r2SCAN meta-GGA run on BaAl4 [I4/mmm] finished: electronic density of states near the Fermi level (within about 0.2 eV) = 0.256 states/eV per atom
r2SCAN-L run on HfVMo2N4 [P3m1], biaxially strained by -0.5% in the (0001) plane (remark: doubtful: the average over energy may be far from the value at the Fermi level itself, and can even change the other way) finished: electronic density of states near the Fermi level (within about 0.2 eV) = 0.460 states/eV per atom
r2SCAN meta-GGA run on AgCO3 [R-3c], biaxially strained by +2% in the (0001) plane finished: electronic density of states near the Fermi level (within about 0.2 eV) = 0.481 states/eV per atom, strain energy per atom = 3.239 meV per atom, mean in-plane stress σ_∥ (positive = tensile) = 2.464 GPa
DFT-LDA run on MnN2Se2 [P-3m1], biaxially strained by +3% in the (0001) plane finished: electronic density of states near the Fermi level (within about 0.2 eV) = 0.204 states/eV per atom, spin polarization near E_F = -60.65 %, largest on-site spin moment = 2.941 μ_B
r2SCAN+SOC run on Rb2CrCl2Br2 [I4/mmm] finished: electronic density of states near the Fermi level (within about 0.2 eV) = 0.140 states/eV per atom, largest on-site spin moment = 3.802 μ_B, maximum absolute site-resolved orbital moment m_orb = 0.015 μ_B
r2SCAN meta-GGA run on Sr2TiBiS6 [R-3] finished: electronic density of states near the Fermi level (within about 0.2 eV) = 0.532 states/eV per atom
DFT-LDA run on Ga5N3PAs [R3m] (remark: doubtful) finished: electronic density of states near the Fermi level (within about 0.2 eV) = 0.049 states/eV per atom
optB88-vdW run on Ta5W3 [R32] finished: electronic density of states near the Fermi level (within about 0.2 eV) = 1.079 states/eV per atom
DFT (PBEsol) run on Ta3Mn2Pd [P4/mmm] (remark: doubtful: the average over energy may be far from the value at the Fermi level itself, and can even change the other way) finished: electronic density of states near the Fermi level (within about 0.2 eV) = 0.490 states/eV per atom
GAM run on XA-type Fe2CoSi, biaxially strained by +3% in the (001) plane finished: electronic density of states near the Fermi level (within about 0.2 eV) = 0.717 states/eV per atom, average band velocity magnitude at E_F = 3.581 10⁵ m/s, spin polarization near E_F = -42.35 %, largest on-site spin moment = 2.815 μ_B, strain energy per atom = 14.87 meV per atom, mean in-plane stress σ_∥ (positive = tensile) = 7.711 GPa
r2SCAN meta-GGA run on IrRhIn4 [P4/mmm] finished: electronic density of states near the Fermi level (within about 0.2 eV) = 0.502 states/eV per atom
DFT-LDA run on TiNb2Al [P42/mmc] finished: electronic density of states near the Fermi level (within about 0.2 eV) = 1.343 states/eV per atom
DFT (PBEsol) run on Sn3Sb4 [P-43m], at 2 GPa finished: electronic density of states near the Fermi level (within about 0.2 eV) = 0.194 states/eV per atom
DFT-LDA run on PtPd5 [C2/m] finished: electronic density of states near the Fermi level (within about 0.2 eV) = 2.121 states/eV per atom
optB88-vdW run on IrMn8 [I4/mmm] (remark: not the ground state; doubtful) finished: electronic density of states near the Fermi level (within about 0.2 eV) = 1.457 states/eV per atom
LAK run on Mo2RhPt [Cmmm], +6.75% shear strain between [100] and [010] finished: electronic density of states near the Fermi level (within about 0.2 eV) = 0.666 states/eV per atom, average band velocity magnitude at E_F = 5.025 10⁵ m/s, strain energy per atom = 37.62 meV per atom, shear stress τ = 11.56 GPa
DFT (PBEsol) run on Mn2Pt2PdNi [P4mm] finished: electronic density of states near the Fermi level (within about 0.2 eV) = 1.143 states/eV per atom, spin polarization near E_F = 20.01 %, largest on-site spin moment = 3.669 μ_B, E_MAE (easy axis > 0) = 0.513 meV per atom, K_u = 5.999 MJ/m³, μ_orb of the most magnetic element = 0.037 μ_B
r2SCAN+rVV10 run on Ni2SSe2 [R-3m], at 6 GPa finished: electronic density of states near the Fermi level (within about 0.2 eV) = 0.576 states/eV per atom
DFT-LDA run on FeB4 [Pnnm], +3% uniaxial strain along [010] finished: electronic density of states near the Fermi level (within about 0.2 eV) = 0.346 states/eV per atom
HSE06 hybrid DFT run on Zr4ZnC2Bi [P-6m2] finished: electronic density of states near the Fermi level (within about 0.2 eV) = 0.378 states/eV per atom
WC run on UWN4 [P4/mmm], biaxially strained by +0.5% in the (001) plane finished: electronic density of states near the Fermi level (within about 0.2 eV) = 0.390 states/eV per atom
SCAN run on Al4Sb3Se [Cmmm] finished: electronic density of states near the Fermi level (within about 0.2 eV) = 0.388 states/eV per atom
r2SCAN meta-GGA run on UAg2Ge2 [I4/mmm] finished: electronic density of states near the Fermi level (within about 0.2 eV) = 0.384 states/eV per atom, spin polarization near E_F = 45.48 %, largest on-site spin moment = 2.697 μ_B
rVV10 run on GePbC [P-3m1] finished: electronic density of states near the Fermi level (within about 0.2 eV) = 0.177 states/eV per atom
rMGGAC run on Au2InBi [P4/mmm], -2.25% uniaxial strain along [100], other dimensions held (remark: doubtful: the run may have ended in a false, metastable or unconverged electronic or spin state) finished: electronic density of states near the Fermi level (within about 0.2 eV) = 0.391 states/eV per atom, average band velocity magnitude at E_F = 10.61 10⁵ m/s
HSE06 hybrid DFT run on BaAg2As2 [I4/mmm], +1.6% uniaxial strain along [001] finished: electronic density of states near the Fermi level (within about 0.2 eV) = 0.256 states/eV per atom
DFT-LDA run on TiAl5TaMn2 [Cm] finished: electronic density of states near the Fermi level (within about 0.2 eV) = 0.704 states/eV per atom
HSE06 hybrid DFT run on Ga5Sn3 [P4/mmm] (remark: doubtful: it relaxed to a cell whose proportions differ from the given one's by over 8%) finished: electronic density of states near the Fermi level (within about 0.2 eV) = 0.376 states/eV per atom
r2SCAN meta-GGA run on FePdNi6 [P-6m2] finished: electronic density of states near the Fermi level (within about 0.2 eV) = 1.187 states/eV per atom, spin polarization near E_F = -76.07 %, largest on-site spin moment = 3.202 μ_B
DFT-LDA run on Hf3ZrO2Te2 [P3m1], on the lattice of Hf3ZrC2Te2 finished: electronic density of states near the Fermi level (within about 0.2 eV) = 0.577 states/eV per atom
DFT-LDA run on PbSiGe2 [Pmm2] finished: electronic density of states near the Fermi level (within about 0.2 eV) = 0.124 states/eV per atom
sX-LDA run on Hf2PdAs4 [P-4m2] finished: electronic density of states near the Fermi level (within about 0.2 eV) = 0.297 states/eV per atom